Calculated properties

Formula  Space group  Theory  Result
C16H8Br2F4N2  P-1  r2SCAN+rVV10  NN C–H separation 1.08 angstrom; NN C–F separation 1.33 angstrom; NN C–N separation 1.33 angstrom; nearest-neighbour spacing d(C–C) 1.39 angstrom; NN C–Br separation 1.87 angstrom
Zn2P4O12·8H2O  P-1  r²SCAN  average atomic basin volume of zinc from Bader analysis 8.7 Å^3; average atomic basin volume of hydrogen from Bader analysis 1.9 Å^3; average atomic basin volume of phosphorus from Bader analysis 2.9 Å^3; average atomic basin volume of oxygen from Bader analysis 16.8 Å^3
AuIn3Sn  C2/m  r²SCAN  resistivity–mean free path product along the worst axis 16.8 ×10⁻¹⁶ Ω m²
Ag2CuSb  P4/mmm  r²SCAN  Ag 4d projected DOS at the Fermi level (states/eV per Ag atom) 0.050; Cu 3d projected DOS at the Fermi level (states/eV per Cu atom) 0.098; Sb 5s projected DOS at the Fermi level (states/eV per Sb atom) 0.033; Sb 5p projected DOS at the Fermi level (states/eV per Sb atom) 0.54